Computed values

With r2SCAN+rVV10, we obtain for the reaction O-In(NMe2)2* + H2O → O-In(NMe2)(OH)* + HNMe2 (co-reactant's ligand exchange; following O-H* + In(NMe2)3 → O-In(NMe2)2* + HNMe2; the grafted In is bonded to one O and one OH of the surface) on α-cristobalite SiO2(101) with 4.9 single silanols per nm² (1.63 nm² cell) (remark: the starting surface has a lower form) a position of the slab's highest filled level on the vacuum scale prior to the reaction step of -5.60 eV, a position of the initial slab's lowest empty electronic state relative to E_vac of -1.86 eV and a transition-state shift in the cell's outward dipole with respect to the surface before the reaction step of -0.14 e Å.
With r2SCAN+rVV10, we obtain for the reaction O-H* + O-Zr(NEtMe)3* → (O)2Zr(NEtMe)2* + HNEtMe (later ligand exchange; following O-H* + Zr(NEtMe)4 → O-Zr(NEtMe)3* + HNEtMe; the grafted Zr is bonded to one O and two OH of the surface) on hydroxylated α-Al2O3(0001), with 15.3 bridging OH per nm² (1.37 nm² cell) a highest occupied level of the slab relative to the vacuum level after the reaction and removal of any gaseous product of -4.57 eV, a lowest unoccupied orbital energy of the slab on the vacuum scale after the step, once any gaseous product has left of -1.24 eV and a Δμz per cell (z outward, surface after the step minus surface before, any gaseous product removed) of 0.16 e Å.
Calculations on the etch step (*Si)SiI3 → *SiI + SiI2(g) (SiI2 leaving; once the site has reacted with 2 HI) on (2×1)-reconstructed Si(100) surface with each dimer atom capped by a single H (1.18 nm² surface cell) with r2SCAN+rVV10 (remark: its k-points omit Γ, so the gap may be too wide) yield a vacuum-referenced highest occupied eigenvalue of the slab prior to the step of -5.51 eV and a lowest unoccupied orbital energy of the initial slab on the absolute vacuum scale of -3.72 eV.